At the binary-encounter-Bethe (BEB) theory on Hartree-Fock orbitals with an ωB97M-V threshold level, gaseous B(O)H (name: hydridooxoboron) (remark: not checked against measurements) shows a maximum total electron-impact ionization cross section of 3.33 Å² and an electron ionization (EI) cross-section peak energy of 88 eV.
At the binary-encounter-Bethe (BEB) theory on Hartree-Fock orbitals with an ωB97M-V threshold level, gaseous CuCl(NCMe) (name: (acetonitrile)chlorocopper) (remark: not checked against measurements; its ionization threshold is unsure; Hartree-Fock's electronic state may differ from DFT's) shows a maximum total electron-impact ionization cross section of 12.1 Å² and an electron ionization (EI) cross-section peak energy of 87 eV.